Q: What does ωB97M-V/SMD//B3LYP-D4 give for the aqueous cleavage of the Si-O bond of Si(C2H5)(CH3)2-OSiH3 (a cluster model of a silylated oxide or low-k film) by water (helped by H3PO4) (3 further explicit waters, etchant at 1 mol/L, direct path with no adduct) (remark: this method missed its lab check)?
A: The ΔE_elec of the reactant complex vs. separated reactants is -45.1 kJ mol⁻¹, the electronic energy of the transition state relative to the separated reactants (Si-O forms, Si-O breaks and 2 H transfers) is 33.1 kJ/mol and the Eel(product complex) − Eel(separated reactants) is -25.9 kJ mol⁻¹.

Q: What does ωB97M-V/SMD//B3LYP-D4 give for the aqueous cleavage of the Si-N bond of Si(NHSiH3)(NH2)2-NH2 (a cluster model of silicon nitride) by water (helped by NH3) (3 further explicit waters, etchant at 1 mol/L, associative path) (remark: this method missed its lab check)?
A: The ΔE_elec of the reactant complex vs. separated reactants is -40.7 kJ mol⁻¹, the relative electronic energy of TS1 (Si–O formation and H transfer, separated reactants set to zero) is -5.0 kJ mol⁻¹, the Eel(INT1, adduct) − Eel(separated reactants) is -16.7 kJ mol⁻¹, the electronic energy of TS2 (H transfer) relative to the separated reactants is -5.0 kJ mol⁻¹, the electronic energy change on forming the second intermediate (an adduct) from the isolated reactants is -72.3 kJ mol⁻¹ and the electronic energy of the adduct (third intermediate) referenced to the infinitely separated reactants is -77.9 kJ mol⁻¹.

Task: estimate the ωB97M-V/SMD//B3LYP-D4 result for Ga–O bond scission in Ga(OH)2(H2O)–OSn(OH)3 (cluster model of In-, Ga-, Zn- or Sn-based oxides like IGZO or ITO) by H3PO4 in water (3 additional explicit waters, etchant concentration 1 mol/L, via initial coordination of the entering group to the metal) (remark: this method missed its lab check; includes the metal's uptake of water; the metal may hold too few waters; forms with a further bridge, which can be much lower, were left out).
Answer: ΔE_elec of the reactant complex vs. separated reactants -179.1 kJ mol⁻¹ and Eel(product complex) − Eel(separated reactants) -168.6 kJ mol⁻¹

Task: estimate the ωB97M-V/SMD//B3LYP-D4 result for the aqueous oxidation of the Si-Si bond of SiH2(OH)-SiH3 (a cluster model of silicon) by H2O2 with HCl (3 further explicit waters, etchant at 1 mol/L, its parts already together, multistep oxidation) (remark: this method missed its lab check).
Answer: ΔE_elec of the reactant complex vs. separated reactants -36.4 kJ mol⁻¹, relative electronic energy of TS1 (Si–O formation and H transfer, separated reactants set to zero) -1.0 kJ mol⁻¹, Eel(INT1, adduct) − Eel(separated reactants) -13.3 kJ mol⁻¹, electronic energy of TS2 (H transfer) relative to the separated reactants -4.5 kJ mol⁻¹, electronic energy change on forming the second intermediate (an adduct) from the isolated reactants -8.3 kJ mol⁻¹ and electronic energy of the third transition state relative to the separated reactants (2 Si-O bonds form, Si-Si breaks, O-O breaks and H transfer) 48.0 kJ/mol

Task: estimate the ωB97M-V/SMD//B3LYP-D4 result for the aqueous cleavage of the Si-O bond of Si(OH)3-OH by water (helped by H2PO4⁻) (3 additional explicit H₂O, etchant at 1 mol L⁻¹, associative reaction path) (remark: this method missed its lab check).
Answer: ΔE_elec of the reactant complex vs. separated reactants -52.9 kJ mol⁻¹, relative electronic energy of TS1 (Si–O formation and H transfer, separated reactants set to zero) -3.5 kJ mol⁻¹, Eel(INT1, adduct) − Eel(separated reactants) -5.7 kJ mol⁻¹, electronic energy of TS2 (H transfer) relative to the separated reactants -0.7 kJ mol⁻¹, electronic energy change on forming the second intermediate (an adduct) from the isolated reactants -18.0 kJ mol⁻¹ and electronic energy of the third transition state (Si–O bond breaking) with respect to the separated reactants -9.2 kJ mol⁻¹

Task: estimate the ωB97M-V/SMD//B3LYP-D4 result for In–N bond cleavage in In(NH2)2(NH3)-NHIn(NH2)2(NH3) (a cluster model of InN) by HF in aqueous solution (3 additional explicit waters, etchant concentration 1 mol/L, via initial coordination of the entering group to the metal) (remark: this method missed its lab check; includes the metal's uptake of water; the metal may hold too few waters; forms with a further bridge, which can be much lower, were left out).
Answer: ΔE_elec of the reactant complex vs. separated reactants -321.0 kJ mol⁻¹, electronic energy ΔE of the first TS (formation of the indium-fluorine bond) with the isolated reactants as zero -302.8 kJ mol⁻¹, ΔEel of the intermediate vs. separated reactants (scissile bond intact, new non-aqua ligand on the metal) -315.2 kJ mol⁻¹, ΔE_elec of the In–N bond-breaking transition state TS2 vs. separated reactants -263.7 kJ mol⁻¹ and Eel(product complex) − Eel(separated reactants) -289.0 kJ mol⁻¹

Task: estimate the ωB97M-V/SMD//B3LYP-D4 result for aqueous-phase scission of the Si-N linkage of the cluster SiH(OH)2-NHSiH3 (model for Si3N4) by HO2⁻, keeping the anion's O-O bond unbroken (3 additional explicit H₂O, etchant at 1 mol L⁻¹, associative reaction path) (remark: this method missed its lab check).
Answer: ΔE_elec of the reactant complex vs. separated reactants -71.4 kJ mol⁻¹, electronic energy ΔE of the first TS (formation of the silicon-oxygen bond) with the isolated reactants as zero -49.4 kJ mol⁻¹, Eel(INT1, adduct) − Eel(separated reactants) -66.1 kJ mol⁻¹, electronic energy of TS2 (H transfer) relative to the separated reactants -36.4 kJ mol⁻¹, electronic energy change on forming the second intermediate (an adduct) from the isolated reactants -53.7 kJ mol⁻¹ and electronic energy of the third transition state (Si–N bond breaking) with respect to the separated reactants -50.2 kJ mol⁻¹

Task: estimate the ωB97M-V/SMD//B3LYP-D4 result for the aqueous oxidation of the In-As bond of In(OH)2(H2O)-AsH2 (a cluster model of InAs) by H2O2 (1 further explicit water, etchant at 1 mol/L, multistep oxidation) (remark: this method missed its lab check; includes the metal's uptake of water; the metal may hold too few waters).
Answer: ΔE_elec of the reactant complex vs. separated reactants -66.3 kJ mol⁻¹, electronic energy of the first intermediate relative to the separated reactants (with the bond whole and no new group other than water on the metal after the oxidant has split) -312.7 kJ/mol, second-transition-state electronic energy ΔE measured from the isolated reactants (In–O bond making) -296.7 kJ mol⁻¹, electronic energy of the second intermediate relative to the separated reactants (with the bond whole and a new group other than water on the metal after the oxidant has split) -307.3 kJ/mol, electronic energy of the third transition state (In–As bond breaking) with respect to the separated reactants -298.1 kJ mol⁻¹ and Eel(product complex) − Eel(separated reactants) -324.1 kJ mol⁻¹

Task: estimate the ωB97M-V/SMD//B3LYP-D4 result for the solution-phase (water) oxidation of the Si-C bond of Si(OSiH3)2(OH)-CH3, a low-k organosilicate cluster model, by ethaneperoxoic acid (stepwise oxidative pathway, 1 M etchant, 3 added explicit waters) (remark: this method missed its lab check).
Answer: ΔE_elec of the reactant complex vs. separated reactants -42.8 kJ mol⁻¹, relative electronic energy of TS1 (Si–O formation and 3 H transfers, separated reactants taken as zero) 42.1 kJ mol⁻¹, ΔEel(separated reactants → intermediate adduct) 3.1 kJ mol⁻¹ and Eel(product complex) − Eel(separated reactants) -387.2 kJ mol⁻¹

Q: What does ωB97M-V/SMD//B3LYP-D4 give for the aqueous cleavage of the Si-O bond of Si(OSiH3)(CH3)2-OSiH3 (a cluster model of a low-k organosilicate) by water (helped by NH3) (3 further explicit waters, etchant at 1 mol/L, associative path) (remark: this method missed its lab check)?
A: The ΔE_elec of the reactant complex vs. separated reactants is -31.3 kJ mol⁻¹, the relative electronic energy of TS1 (Si–O formation and H transfer, separated reactants set to zero) is 16.6 kJ mol⁻¹, the ΔEel(separated reactants → intermediate adduct) is -4.1 kJ mol⁻¹, the ΔE_elec of the Si–O bond-breaking transition state TS2 vs. separated reactants is 9.1 kJ mol⁻¹ and the Eel(product complex) − Eel(separated reactants) is -37.7 kJ mol⁻¹.

Task: estimate the ωB97M-V/SMD//B3LYP-D4 result for the aqueous-phase attack of the H2F3⁻ ion that cleaves the Si–N bond of Si(NH2)(OH)2-NHSiH3 (a cluster representing silicon nitride) (3 additional explicit H₂O, etchant at 1 mol L⁻¹, associative reaction path) (remark: this method missed its lab check).
Answer: ΔE_elec of the reactant complex vs. separated reactants -74.9 kJ mol⁻¹, electronic energy ΔE of the first TS (formation of the silicon-fluorine bond) with the isolated reactants as zero -68.7 kJ mol⁻¹, Eel(INT1, adduct) − Eel(separated reactants) -131.7 kJ mol⁻¹, electronic energy of TS2 (H transfer) relative to the separated reactants -87.6 kJ mol⁻¹, electronic energy change on forming the second intermediate (an adduct) from the isolated reactants -129.1 kJ mol⁻¹ and electronic energy of the third transition state (Si–N bond breaking) with respect to the separated reactants -92.9 kJ mol⁻¹

Q: What does ωB97M-V/SMD//B3LYP-D4 give for the aqueous cleavage of the Si-N bond of Si(OH)3-NHSi(NH2)3 (a cluster model of silicon nitride) by HF2⁻ (3 further explicit waters, etchant at 1 mol/L, associative path) (remark: this method missed its lab check)?
A: The ΔE_elec of the reactant complex vs. separated reactants is -80.1 kJ mol⁻¹, the electronic energy ΔE of the first TS (formation of the silicon-fluorine bond) with the isolated reactants as zero is -27.1 kJ mol⁻¹, the ΔEel(separated reactants → intermediate adduct) is -84.7 kJ mol⁻¹ and the Eel(product complex) − Eel(separated reactants) is -101.7 kJ mol⁻¹.

Q: What does ωB97M-V/SMD//B3LYP-D4 give for Si(CH3)2(OH)–OSi(OH)3 + H3PO4·H3O⁺ (aqueous Si–O cleavage, low-k OSG cluster model) (explicit solvation by 3 extra waters, 1 molar etchant in preassociated form, associative channel) (remark: this method missed its lab check)?
A: The ΔE_elec of the reactant complex vs. separated reactants is -67.8 kJ mol⁻¹, the electronic energy ΔE of the first TS (formation of the silicon-oxygen bond) with the isolated reactants as zero is -21.2 kJ mol⁻¹, the ΔEel(separated reactants → intermediate adduct) is -29.4 kJ mol⁻¹, the ΔEel(TS2, Si–O cleavage + 2 H transfers) vs. separated reactants is 28.2 kJ mol⁻¹ and the Eel(product complex) − Eel(separated reactants) is -55.8 kJ mol⁻¹.

Q: What does ωB97M-V/SMD//B3LYP-D4 give for the aqueous cleavage of the Si-O bond of Si(OH)2-O in the ring Si(OH)2O(SiH2O)3 (a cluster model of SiO2) by OH⁻ with N(CH3)4⁺ (3 further explicit waters, etchant at 1 mol/L, its parts already together, associative path) (remark: this method missed its lab check)?
A: The ΔE_elec of the reactant complex vs. separated reactants is -103.7 kJ mol⁻¹, the relative electronic energy of TS1 (Si–O formation and H transfer, separated reactants set to zero) is -46.1 kJ mol⁻¹, the ΔEel(separated reactants → intermediate adduct) is -91.7 kJ mol⁻¹, the ΔE_elec of the Si–O bond-breaking transition state TS2 vs. separated reactants is -65.1 kJ mol⁻¹ and the Eel(product complex) − Eel(separated reactants) is -97.6 kJ mol⁻¹.

Q: What does ωB97M-V/SMD//B3LYP-D4 give for the wet-etch step in which aqueous HF2⁻ breaks the Mo-O bond of the MoO3 cluster model MoO2(OH)-OMoO2OH (1 additional explicit water molecule(s), 1 M etchant, pathway starting with coordination of the new group to the metal) (remark: this method missed its lab check; includes the metal's uptake of water; the metal may hold too few waters; with so few waters the separated reactants lie too high, so the etchant seems too reactive; forms with a further bridge, which can be much lower, were left out)?
A: The ΔE_elec of the reactant complex vs. separated reactants is -73.6 kJ mol⁻¹, the relative electronic energy of TS1 (Mo–F formation and H transfer, separated reactants set to zero) is -63.8 kJ mol⁻¹, the Eel(INT1, bond intact, new non-water group on the metal) − Eel(separated reactants) is -112.0 kJ mol⁻¹, the electronic energy of transition state 2 with respect to the isolated reactants, Mo-F formation and H transfer is -91.1 kJ mol⁻¹, the relative electronic energy of intermediate 2 with the bond uncleaved and a new ligand other than water at the metal center (separated reactants = 0) is -125.2 kJ mol⁻¹ and the Eel(TS3, Mo–O breaking and H transfer) − Eel(separated reactants) is -82.8 kJ mol⁻¹.